## Sn [P63/mmc]
PET-MAD-S 1.6 (machine-learned potential) results
remark: without LO-TO splitting
top zone-centre optical mode: 183 cm^-1
experimental value: Sn (β-Sn, I41/amd): highest zone-centre phonon = 132.5 cm⁻¹ (Γ5 mode, neutron scattering)

## BiSb5Te9, sheet
HSE06@PBE results
VBM depth below vacuum: 5.3 eV

## HfCoNiSi<sub>2</sub> [No. 119]
DFT-PBE results
electronic density of states at the Fermi level N(E<sub>F</sub>): 0.631 states/eV per atom
electron spin polarization in an energy window around E<sub>F</sub>: 6.48 %
highest spin magnetic moment among all atomic sites: 0.405 μ_B

## InTiO<sub>3</sub> [No. 221], on the lattice of LaTiO3
DFT-PBE results
density of electronic states g(E) within roughly 0.2 eV on either side of the Fermi level: 0.286 states/eV per atom

## alpha-beryllium dichloride, -1% biaxial strain in the (100) plane
MACE-MPA-0+D3(BJ) (machine-learned potential) results
E<sub>strain</sub>: 0.681 meV/atom
mean in-plane normal stress in the tension-positive convention: -0.494 GPa

## dinickel germanide (Ni<sub>2</sub>Ge) [No. 194], -2% biaxial strain in the (0001) plane
PET-MAD-S 1.6 (machine-learned potential) results
E<sub>strain</sub>: 12.78 meV/atom
mean in-plane normal stress in the tension-positive convention: -9.079 GPa

## ZrTiS<sub>4</sub> [No. 164], +1.8% shear strain between [0001] and [1-100]
optB88-vdW results
E<sub>strain</sub>: 0.295 meV/atom
σ<sub>shear</sub>: 0.243 GPa

## CaAg<sub>3</sub> [No. 139]
DFT-r2SCAN results
average volume per atom: 20 Å^3/atom

## CdHg<sub>4</sub>ZnTe<sub>6</sub> [No. 8]
Stillinger-Weber (force field) results
arithmetic mean of the Voigt and Reuss shear moduli: 16.28 GPa
VRH Young's modulus: 43.50 GPa
isotropic Poisson ratio (VRH): 0.336
longitudinal sound velocity v<sub>l</sub> (polycrystalline): 2.990 km s⁻¹
transverse acoustic velocity v<sub>T</sub> in polycrystalline form: 1.487 km s⁻¹
elastic Debye temperature θ<sub>D</sub>: 155.2 K

## Th<sub>2</sub>BiPTe<sub>2</sub> [No. 115]
DFT-PBEsol results
E<sub>form</sub>: -1.0 eV per atom

## hexagonal ReMo3S8 [P-6m2, #187], +0.8% biaxial strain in the (0001) plane
GFN1-xTB (tight binding) results
remark: doubtful: it relaxed to a cell whose proportions differ from the given one's by over 8%
calculated VBM–CBM gap: 0.0 eV

## In4AlP5 [Cm], -2.25% uniaxial strain along [010]
DFT-PBEsol results
distance from P to its farthest first-shell neighbor: 2.553 Å
average lateral strain: 0.628 %

## BiCoO<sub>2</sub>F<sub>2</sub> [No. 15]
PBE+U results
average volume per atom: 13 Å^3/atom

## InSbS<sub>3</sub>, 2D form
HSE06@PBE results
calculated minimum vertical band gap: 2.565 eV

## LaNiB<sub>2</sub> [No. 76]
DFT-PBE results
E<sub>form</sub>: -0.3 eV per atom

## SrNi2As2 [I4/mmm], +2% biaxial strain in the (001) plane
DFT (LDA) results
density of electronic states g(E) within roughly 0.2 eV on either side of the Fermi level: 0.565 states/eV per atom